First-principles data

## La3Ga4Cl (I4/mcm), r2SCAN structure
LAK results
vF (Fermi-surface average): 4.82 ×10⁵ m/s

## the gas-phase reaction GaCp3 → GaCp2 + Cp
a collision-limit estimate on ωB97M(2)//PBE0-D3(BJ) results
remark: not checked against measurements; a species has a lower, rearranged form
upper-limit estimate of log10(k∞ / s⁻¹) at T = 200 °C: -7.6
upper-limit estimate of log10(k∞ / s⁻¹) at T = 300 °C: -2.6
upper-limit estimate of log10(k∞ / s⁻¹) at T = 400 °C: 0.9

## cubic carborundum (SiC) (F-43m), O_C at the Si core of the 30° Shockley partial dislocation, Burgers vector 1/6⟨112⟩, line along ⟨110⟩, glide plane (111), core structure: glide set, with its core atoms paired along the line, one defect per 12.3 Å of line
dielectric-dependent r2SCAN hybrid on r2SCAN geometries results
remark: the same calculation in r2SCAN missed its lab check in Si
defect–dislocation binding energy for q = +2, positive for attraction: 0.48 eV

## rutile magnesium difluoride, As_{F} center
r2SCAN results
remark: this charge state isn't settled
shortest As–F bond length, q = +4: 1.83 Å
As off-site displacement, q = +4: 1.32 Å
shortest As–F bond length, q = +3: 1.80 Å
As off-site displacement, q = +3: 1.46 Å
shortest As–F bond length, q = +2: 1.89 Å
As off-site displacement, q = +2: 1.15 Å

## zincblende gallium monoarsenide, H_{i}-C_{As} associate, charge 0, C3v symmetry, local vibrational mode: the 4th highest of 4
r2SCAN results
harmonic vibrational frequency: 451 cm-1
harmonic wavenumber with deuterium substituted for the hydrogen atom of the defect: 437 cm-1
harmonic frequency with ¹³C substituted for ¹²C at the defect C atom: 436 cm-1

## α-cristobalite SiO2(101) surface with 2.4 OSi(CH3)3 and 2.4 OH groups per nm², C atom (in C5H10O2; bonded to 3 H and C; one of 3 alike) of reacted tBuCOOH (turned into C6H13O2 (with CH3 from the slab, on Si)), coverage 0.61 per nm²
HSE06 ΔSCF on r2SCAN+rVV10 geometries results
remark: its lab check passed, but had no case like this; one of several forms of this termination; other products may be lower
C 1s binding energy (referenced to the vacuum level of the adsorbate-free surface, calibrated to one measured line): 289.86 eV

## an isolated pair of neutral N and Sb atoms, lowest electronic state found, classical scattering by the repulsive part of the potential, by centre-of-mass energy
scalar-relativistic Hartree-Fock results
remark: not checked against measurements
diffusion cross section at 100 eV: 3.12 Å²
diffusion cross section at 300 eV: 1.76 Å²
diffusion cross section at 1000 eV: 0.849 Å²
diffusion cross section at 3000 eV: 0.376 Å²

## the reaction MoOCl4* + AlH3* → AlH3Cl* + MoOCl3* on Mo(110)
harmonic transition-state theory on optB88-vdW//rev-vdW-DF2 results
remark: the same calculation in rev-vdW-DF2 missed its lab check on barriers; a bond is so stretched that an adsorbate may be little more than its pieces; the barrier may be far too high, as the path may not begin at the reactant's lowest pose; only an estimate, as no saddle converged
log₁₀(k_−1/s⁻¹), reverse step, per site with θ = 1 for each reacting adsorbate, T = 300 °C: 1.3